Calculated properties

compound  symmetry  case  theory  remark  result  experiment
WMoTe4  Cm  -  SevenNet-0+D3(BJ) (machine-learned potential)  -  bulk modulus 50 GPa  -
TiSeS  P-3m1  neutral Se vacancy, 24-atom cell  GFN1-xTB (tight binding)  doubtful: it relaxed to a cell whose proportions differ from the given one's by over 8%  density of states within about 0.4 eV of the Fermi level 0.908 states/eV per atom  -
TaC (tantalum(IV) carbide)  I4/mmm, #139  V_Ta (q = 0) center, 32-atom simulation cell, -1.6% equibiaxial strain parallel to (001)  rSCAN  -  density of states within about 0.4 eV of the Fermi level 0.297 states/eV per atom  -
calcite calcium carbonate  -  V_Ca (q = 0) center, pure-element reservoirs, 40-atom supercell  MS2  doubtful: it includes the strain energy of another functional's geometry  defect formation energy 10.38 eV  -
Cu₂Al₃  C2/m, #12  (010) surface plane, 4.4 Å slab  r²SCAN  -  calculated band gap 0.00 eV  -
3C-SiC  F-43m  -  GGA-PBE  -  elastic Debye temperature 1148 K  Debye temperature = 1200 K (3C)
Al₄GeO₈  C2/m, #12  V_O (q = 0) center (next to 2 Al and 1 Ge), pure-element reservoirs, 26-atom supercell  GGA-PBEsol  -  defect formation energy 5.57 eV  -
Zr6CN5  P-3m1  neutral N vacancy (site 3 of 3), 36-atom cell, from the pure elements  r²SCAN  doubtful  defect formation energy 3.52 eV  -
α-GeTe  R3m  Ga substituting for Ge, 1 in 16  MACE-MPA-0 (machine-learned potential)  -  substitution energy -0.25 eV  -
thortveitite-type indium pyrosilicate  -  (110) surface plane, 10.5 Å slab  GGA-PBE  -  electron affinity 5.16 eV  -
LaAgO₂  R-3m, #166  (11-20) surface plane, 7.7 Å slab  GGA-PBE  -  mean distance to the nearest neighbour 2.110 Å; distance between the film's outermost nuclei 5.417 Å; shortest distance between two atoms 2.031 Å  -
PrSbTe  P4/nmm  (100) surface, 4.3 Å film  GGA-PBEsol  -  work function 4.86 eV  -
Ge₂BiSb₃Te₈  Pm, #6  Sb_Ge (q = 0) center (site 1 of 2), pure-element reservoirs, 28-atom supercell  MACE-MPA-0 (machine-learned potential)  doubtful: it includes the strain energy of another functional's geometry  defect formation energy 0.08 eV  -
RuRh  C2/m, #12  (001) surface plane, 9.2 Å slab  GGA-PBE  -  mean distance to the nearest neighbour 2.625 Å; distance between the film's outermost nuclei 7.896 Å; shortest distance between two atoms 2.598 Å  -
Ni2STe  R3m  sheet, 1 layer  PBE+D3(BJ)  -  energy of formation -0.09 eV/atom  -
IrCoSi₂  P2₁, #4  (001) surface plane, 9.2 Å slab  GGA-PBE  -  mean distance to the nearest neighbour 2.358 Å; distance between the film's outermost nuclei 7.560 Å; shortest distance between two atoms 2.301 Å  -